First-principles data

C2H4 on an otherwise clean Ti(0001) surface, molecular adsorption, coverage 0.84 nm⁻² by r2SCAN+rVV10 (remark: the slab's magnetism is unchecked; the slab's magnetism is probably much exaggerated; at best metastable, as a reacted form is lower in r2SCAN+rVV10) -> Δφ upon adsorption -0.27 eV, absolute Hirshfeld spin moment of the adsorbate 0.26 Bohr magnetons
Al(CH3)2Cl on the Al-terminated (110) surface of Al3Ta precovered with 8.6 C/nm², slab area 1.4 × 10⁻¹⁴ cm² per cell by rev-vdW-DF2 (remark: the surface itself rearranges; an adsorbed state may be short-lived; it may split as it lands; the layer has a lower arrangement that the search missed; may include a further rebuilding of the surface) -> work function shift upon adsorption -0.15 eV, top harmonic vibrational frequency of the adsorbed species 3006 cm-1
CCHCHCHC adsorbed on Al/Ir-terminated IrAl(110) precovered with 15.6 Al per nm², 1.02 nm² cell by rev-vdW-DF2 -> work function shift upon adsorption -0.36 eV, top harmonic vibrational frequency of the adsorbed species 3057 cm-1
TiCl on the Al-terminated (110) surface of Al3Ti precovered with 10.7 C/nm², slab area 1.4 × 10⁻¹⁴ cm² per cell by rev-vdW-DF2 (remark: the surface itself rearranges; an adsorbed state may be short-lived; the layer has a lower arrangement that the search missed; may include a further rebuilding of the surface) -> work function shift upon adsorption -0.05 eV, top harmonic vibrational frequency of the adsorbed species 313 cm-1
Al(CH3CH(CH2)CH3)3 adsorbed on Al-terminated θ-CuAl2(001) precovered with 1.6 Me-amd per nm², 1.83 nm² cell, Me-amd: N,N'-dimethylacetamidinate by rev-vdW-DF2 -> work function shift upon adsorption 0.36 eV, top harmonic vibrational frequency of the adsorbed species 3006 cm-1